Simulation summary

With DFT-r2SCAN, we obtain for Mg5TiIn2 (Amm2) an energy of formation of -0.09 eV per atom. With r²SCAN+rVV10, we obtain for Al(SeH)Se (Pma2) an energy of formation of -0.62 eV per atom. Calculations on the Nb-V-Pt compound Nb3V8Pt (R3m) with DFT-r2SCAN yield an energy of formation of -0.13 eV per atom. With r²SCAN+rVV10, we obtain for Ag2 Cl4 F2 Os1 (C2/m) an energy of formation of -0.95 eV per atom. With DFT-r2SCAN, we obtain for Ac1 K3 O8 P2 (P21/m) an energy of formation of -2.83 eV per atom. With r²SCAN+rVV10, we obtain for barium indium lead phosphide (Ba2InPbP) (P21/m) an energy of formation of -0.88 eV per atom. With r²SCAN+rVV10, we obtain for H8 N2 O5 S2 (Pnma) an energy of formation of -0.85 eV per atom. In the lab, H8 N2 O5 S2 (phase not stated) shows a formation enthalpy of -302.1 kcal/mol, or -0.7706 eV/atom. With r²SCAN+rVV10, we obtain for Tb4Sb3 (I-43d) an energy of formation of -1.22 eV per atom. With DFT-r2SCAN, we obtain for Cd6SnO8 (Fm-3m) an energy of formation of -1.38 eV per atom. With r²SCAN+rVV10, we obtain for NbSe3 (niobium triselenide) (P21/m) an energy of formation of -0.77 eV per atom. Calculations on strontium nickel fluoride (SrNiF4) (Cmc21) with r²SCAN+U yield an energy of formation of -3.27 eV per atom. With DFT-r2SCAN, we obtain for Bi6PuO12 (R-3) an energy of formation of -1.57 eV per atom.